Simulation summary

formula & system & method & remark & result \\
\hline
amorphous In-Ga-Zn-O (In:Ga:Zn = 1:3:2) & mean spectrum of 8 random O atoms, defect-free, quenched sample 7, 1 eV broadening, energy scale calibrated to ZnO's measured peak & r2SCAN with a full core hole & such values missed their lab check; a learned potential made the glass & leading-edge position of the O K-edge XAS at σ_abs = 0.25 Mb 532.57 eV; E_centroid (O K-edge XAS, 528–548 eV) 538.76 eV; E_peak (O K-edge XAS, peak 1 of 2) 534.8 eV; O K-edge XAS peak position (peak 2 of 2) 537.7 eV \\
amorphous In-Ga-Zn oxide (In:Ga:Zn = 3:1:1) & O atom (of a hydroxyl; neighbours In at 2.10 Å (which has 6 O), In at 2.11 Å (5 O), In at 2.25 Å (6 O); H at 0.991 Å; 0.99 Å from the defect) at interstitial H (charge +1; as a hydroxyl; nearest metals In at 2.3 Å, In at 2.6 Å, In at 2.7 Å, In at 2.9 Å and In at 3.3 Å), 1 eV broadening, energy scale calibrated to ZnO's measured peak & r2SCAN with a full core hole & such values missed their lab check; a learned potential made the glass; includes a lasting rearrangement of the glass & leading-edge position of the O K-edge XAS at σ_abs = 0.25 Mb 533.64 eV; E_centroid (O K-edge XAS, 528–548 eV) 539.85 eV; E_peak (O K-edge XAS, peak 1 of 4) 536.4 eV; O K-edge XAS peak position (peak 2 of 4) 539.3 eV; hν at O K-edge XAS peak 3 of 4 541.2 eV; oxygen K-edge absorption peak energy (4th of 4 peaks) 543.7 eV \\
amorphous In-Ga-Zn oxide (In:Ga:Zn = 1:3:6) & O atom (neighbours Ga at 1.86 Å (which has 4 O), Zn at 1.97 Å (5 O), Zn at 2.03 Å (4 O), Zn at 2.07 Å (4 O)), defect-free, quenched sample 6, 1 eV broadening, energy scale calibrated to ZnO's measured peak & r2SCAN with a full core hole & such values missed their lab check; a learned potential made the glass & leading-edge position of the O K-edge XAS at σ_abs = 0.25 Mb 532.75 eV; E_centroid (O K-edge XAS, 528–548 eV) 538.60 eV; energy of the absorption maximum in the single-peaked O K-edge spectrum 536.7 eV \\
low-density a-InGaZnO4 (ρ = 4.75 g/cm³) & O atom (neighbours In at 2.05 Å (which has 4 O), In at 2.08 Å (5 O), In at 2.12 Å (6 O)), defect-free, quenched sample 8, 1 eV broadening, energy scale calibrated to ZnO's measured peak & r2SCAN with half a core hole & such values missed their lab check; a learned potential made the glass & leading-edge position of the O K-edge XAS at σ_abs = 0.25 Mb 530.93 eV; E_centroid (O K-edge XAS, 528–548 eV) 538.41 eV; E_peak (O K-edge XAS, peak 1 of 3) 533.5 eV; O K-edge XAS peak position (peak 2 of 3) 536.5 eV; hν at O K-edge XAS peak 3 of 3 542.4 eV \\
amorphous In-Ga-Zn-O (In:Ga:Zn = 2:1:3) & O atom (of a hydroxyl; neighbours Zn at 1.98 Å (which has 4 O), In at 2.17 Å (6 O), Zn at 2.19 Å (5 O); H at 1.013 Å; 1.01 Å from the defect) at interstitial H (charge +1; as a hydroxyl; nearest metals Zn at 2.4 Å, Zn at 2.5 Å, In at 2.5 Å, Ga at 2.7 Å and In at 2.7 Å), 1 eV broadening, energy scale calibrated to ZnO's measured peak & LAK with a full core hole on r2SCAN geometries & such values missed their lab check; a learned potential made the glass; includes a lasting rearrangement of the glass & leading-edge position of the O K-edge XAS at σ_abs = 0.25 Mb 533.29 eV; E_centroid (O K-edge XAS, 528–548 eV) 539.73 eV; E_peak (O K-edge XAS, peak 1 of 3) 534.7 eV; O K-edge XAS peak position (peak 2 of 3) 537.8 eV; hν at O K-edge XAS peak 3 of 3 540.6 eV \\
indium gallium oxide (amorphous, 1 In per 5 Ga) & O atom (of those within 4 Å) whose 1s level changes most at an O vacancy (charge +2) & r2SCAN with half a core hole & such values missed their lab check; a learned potential made the glass; some sites aren't minima in HSE06; most sites include a lasting rearrangement of the glass & O K-edge XAS onset energy averaged over 38 sites (at a cross section of 0.25 Mb, broadened by 1 eV, aligned to the experimental ZnO peak) 532.46 eV; O K-edge XANES onset energy (minimum across 38 sites, 0.25 Mb cross-section criterion, 1 eV broadening, energy scale aligned with the measured ZnO peak) 530.08 eV; upper end of the range of oxygen K-edge onsets across 38 sites (defined at 0.25 Mb, 1 eV spectral broadening, energy axis calibrated with the measured ZnO peak) 533.64 eV; 1σ spread in the O K-edge onset energy across 38 sites 0.60 eV; site-averaged O K-edge XANES onset energy (4 sites with 2 Ga nearest neighbors, 0.25 Mb cross-section criterion, 1 eV broadening, energy scale aligned with the measured ZnO peak) 531.77 eV; site-averaged O K-edge XANES onset energy (20 sites with 3 Ga nearest neighbors, 0.25 Mb cross-section criterion, 1 eV broadening, energy scale aligned with the measured ZnO peak) 532.79 eV \\
indium zinc oxide (amorphous, 1 In per 2 Zn) & O atom (of a hydroxyl; neighbours Zn at 2.03 Å (which has 5 O), Zn at 2.05 Å (4 O), In at 2.26 Å (6 O); H at 0.969 Å; 0.97 Å from the defect) at interstitial H (charge +1; as a hydroxyl; nearest metals Zn at 2.4 Å, Zn at 2.4 Å, Zn at 2.5 Å, Zn at 2.6 Å and In at 2.8 Å), 1 eV broadening, energy scale calibrated to ZnO's measured peak & LAK with a full core hole on r2SCAN geometries & such values missed their lab check; a learned potential made the glass & leading-edge position of the O K-edge XAS at σ_abs = 0.25 Mb 533.18 eV; E_centroid (O K-edge XAS, 528–548 eV) 539.22 eV; E_peak (O K-edge XAS, peak 1 of 3) 535.4 eV; O K-edge XAS peak position (peak 2 of 3) 537.1 eV; hν at O K-edge XAS peak 3 of 3 539.1 eV \\
gallium zinc oxide (amorphous, 1 Ga per 1 Zn) & O atom (neighbours Ga at 1.86 Å (which has 4 O), Ga at 1.88 Å (4 O), Ga at 1.99 Å (5 O)), defect-free, quenched sample 6, 1 eV broadening, energy scale calibrated to ZnO's measured peak & r2SCAN with half a core hole & such values missed their lab check; a learned potential made the glass & leading-edge position of the O K-edge XAS at σ_abs = 0.25 Mb 533.04 eV; E_centroid (O K-edge XAS, 528–548 eV) 539.08 eV; energy of the absorption maximum in the single-peaked O K-edge spectrum 537.5 eV \\
indium zinc oxide (amorphous, 5 In per 1 Zn) & O atom (neighbours In at 2.04 Å (which has 5 O), In at 2.08 Å (5 O), In at 2.20 Å (6 O)), defect-free, quenched sample 5, 1 eV broadening, energy scale calibrated to ZnO's measured peak & r2SCAN with half a core hole & such values missed their lab check; a learned potential made the glass & leading-edge position of the O K-edge XAS at σ_abs = 0.25 Mb 530.79 eV; E_centroid (O K-edge XAS, 528–548 eV) 538.43 eV; E_peak (O K-edge XAS, peak 1 of 5) 533.1 eV; O K-edge XAS peak position (peak 2 of 5) 536.8 eV; hν at O K-edge XAS peak 3 of 5 538.9 eV; oxygen K-edge absorption peak energy (4th of 5 peaks) 543.6 eV \\
gallium zinc oxide (amorphous, 2 Ga per 1 Zn) & O atom (neighbours Ga at 1.84 Å (which has 4 O), Ga at 1.86 Å (5 O), Ga at 1.96 Å (5 O)), defect-free, quenched sample 8, 1 eV broadening, energy scale calibrated to ZnO's measured peak & r2SCAN with a full core hole & such values missed their lab check; a learned potential made the glass & leading-edge position of the O K-edge XAS at σ_abs = 0.25 Mb 533.15 eV; E_centroid (O K-edge XAS, 528–548 eV) 539.06 eV; E_peak (O K-edge XAS, peak 1 of 3) 535.0 eV; O K-edge XAS peak position (peak 2 of 3) 538.9 eV; hν at O K-edge XAS peak 3 of 3 544.1 eV \\
amorphous In-Ga-Zn-O (In:Ga:Zn = 3:2:1) & O atom (of those within 4 Å) whose 1s level changes most at an O vacancy (charge 0) & LAK with a full core hole on r2SCAN geometries & such values missed their lab check; a learned potential made the glass; some sites may ionize in a larger cell; some sites aren't minima in HSE06; some sites include a lasting rearrangement of the glass & O K-edge onset for O bonded to 1 In + 1 Ga + 1 Zn (σ = 0.25 Mb, 1 eV broadening, calibrated to expt. ZnO peak, avg. of 7 sites) 531.61 eV; O K-edge XAS centroid (528–548 eV, 1 eV broadening, calibrated to the measured ZnO peak, averaged over 32 sites) 538.45 eV; center of gravity of the O K-edge absorption spectrum between 528 and 548 eV (broadened by 1 eV, calibrated against the measured peak of ZnO, lowest of 32 sites) 537.80 eV; max E_centroid across 32 sites for O K-edge XAS (528–548 eV, 1 eV broadening, calibrated on the measured ZnO peak) 539.19 eV; 1σ spread of the O K-edge absorption centroid over 32 sites 0.34 eV; centroid of the O K-edge X-ray absorption spectrum from 528 to 548 eV, broadened by 1 eV, aligned to the experimental peak of ZnO and averaged over the 7 O sites coordinated by 2 In and 1 Ga 538.38 eV \\
Ga2O3 in the amorphous state & O atom (neighbours Ga at 1.75 Å (which has 3 O), Ga at 1.81 Å (4 O); 2.66 Å from the defect) at an O vacancy (charge +2; the missing O was bonded to 3 Ga; nearest metals Ga at 2.4 Å, Ga at 2.5 Å, Ga at 2.7 Å, Ga at 3.1 Å and Ga at 3.7 Å), 1 eV broadening, energy scale calibrated to ZnO's measured peak & LAK with a full core hole on r2SCAN geometries & such values missed their lab check; a learned potential made the glass; includes a lasting rearrangement of the glass & leading-edge position of the O K-edge XAS at σ_abs = 0.25 Mb 530.34 eV; E_centroid (O K-edge XAS, 528–548 eV) 538.35 eV; E_peak (O K-edge XAS, peak 1 of 3) 530.9 eV; O K-edge XAS peak position (peak 2 of 3) 532.8 eV; hν at O K-edge XAS peak 3 of 3 537.7 eV \\
amorphous In-Ga-Zn-O (In:Ga:Zn = 2:3:1) & O atom (neighbours Zn at 1.96 Å (which has 4 O), Zn at 2.02 Å (4 O), In at 2.15 Å (5 O), In at 2.20 Å (5 O)), defect-free, quenched sample 1, 1 eV broadening, energy scale calibrated to ZnO's measured peak & r2SCAN with half a core hole & such values missed their lab check; a learned potential made the glass & leading-edge position of the O K-edge XAS at σ_abs = 0.25 Mb 531.65 eV; E_centroid (O K-edge XAS, 528–548 eV) 538.78 eV; E_peak (O K-edge XAS, peak 1 of 3) 533.2 eV; O K-edge XAS peak position (peak 2 of 3) 535.6 eV; hν at O K-edge XAS peak 3 of 3 545.7 eV \\
amorphous In-Ga-Zn-O (In:Ga:Zn = 2:2:1) & O atom (neighbours Ga at 1.89 Å (which has 4 O), Zn at 2.00 Å (4 O), Ga at 2.03 Å (5 O), In at 2.24 Å (6 O)), defect-free, quenched sample 7, 1 eV broadening, energy scale calibrated to ZnO's measured peak & r2SCAN with a full core hole & such values missed their lab check; a learned potential made the glass & leading-edge position of the O K-edge XAS at σ_abs = 0.25 Mb 532.74 eV; E_centroid (O K-edge XAS, 528–548 eV) 538.55 eV; E_peak (O K-edge XAS, peak 1 of 3) 535.5 eV; O K-edge XAS peak position (peak 2 of 3) 538.5 eV; hν at O K-edge XAS peak 3 of 3 541.9 eV \\
indium zinc oxide (amorphous, 2 In per 1 Zn) & O atom (neighbours In at 2.07 Å (which has 5 O), In at 2.08 Å (6 O), In at 2.14 Å (6 O), Zn at 2.20 Å (5 O)), defect-free, quenched sample 8, 1 eV broadening, energy scale calibrated to ZnO's measured peak & r2SCAN with half a core hole & such values missed their lab check; a learned potential made the glass & leading-edge position of the O K-edge XAS at σ_abs = 0.25 Mb 531.54 eV; E_centroid (O K-edge XAS, 528–548 eV) 538.65 eV; E_peak (O K-edge XAS, peak 1 of 3) 533.1 eV; O K-edge XAS peak position (peak 2 of 3) 537.2 eV; hν at O K-edge XAS peak 3 of 3 539.7 eV \\
indium gallium oxide (amorphous, 3 In per 1 Ga) & O atom (neighbours In at 2.08 Å (which has 5 O), In at 2.11 Å (6 O), In at 2.12 Å (6 O)), defect-free, quenched sample 5, 1 eV broadening, energy scale calibrated to ZnO's measured peak & LAK with a full core hole on r2SCAN geometries & such values missed their lab check; a learned potential made the glass & leading-edge position of the O K-edge XAS at σ_abs = 0.25 Mb 531.45 eV; E_centroid (O K-edge XAS, 528–548 eV) 538.34 eV; E_peak (O K-edge XAS, peak 1 of 3) 533.2 eV; O K-edge XAS peak position (peak 2 of 3) 535.7 eV; hν at O K-edge XAS peak 3 of 3 538.5 eV \\